Calculated properties

orthorhombic NbMo₃CN (#44) was studied in PBEsol (remark: without LO-TO splitting), where its ω_max(Γ) equals 706 1/cm. Within HSE06, orthorhombic MgHgTe₂ (#31) (remark: without LO-TO splitting) is found to have an ω_max(Γ) of 231 1/cm. Within PET-OMat-S (machine-learned potential), orthorhombic VZn₅ (#65) (remark: without LO-TO splitting) is found to have an ω_max(Γ) of 246 1/cm. Within SevenNet-0 (machine-learned potential), tetragonal In₂CuO₄ (#130) (on the lattice of Bi2CuO4) (remark: without LO-TO splitting) is found to have an ω_max(Γ) of 468 1/cm.